DFT results

## MgCdZnTe3 [P3m1]
DFT (PBEsol) results
ΔHf: -0.5 eV/atom

## MoTiN2 [R3m]
DFT (PBEsol) results
ΔHf: -0.9 eV/atom

## Au2CuIn [P3m1]
DFT (LDA) results
ΔHf: 0.0 eV/atom

## MoCoRhCu [I-4m2]
DFT (PBE) results
remark: doubtful: it includes the strain energy of another functional's geometry
ΔHf: 0.1 eV/atom